{"compound": "gaseous CoBr2", "system": "name: cobalt dibromide", "method": "ωB97M-V//ωB97X-D3(BJ)", "anion relaxation energy (E_relaxed − E_neutral geometry) [eV]": -0.05}
{"compound": "a free-standing (111) film of 4 cation layers cut from polar orthorhombic (Pca21) ZrO2", "system": "polar axis c, 1×2 cell, with 1 × (O²⁻ added on the positive face and O²⁻ taken off on the negative face) per 92 Å² cell", "method": "r2SCAN+rVV10", "remark": "not checked against measurements", "expansion (+) or contraction (−) of the 1–2 cation layer spacing relative to bulk (numbering starts at the face the polarization points toward) [%]": -0.6, "expansion (+) or contraction (−) of the 2–3 cation layer spacing relative to bulk (numbering starts at the face the polarization points toward) [%]": 0.0, "expansion (+) or contraction (−) of the 3–4 cation layer spacing relative to bulk (numbering starts at the face the polarization points toward) [%]": -0.1}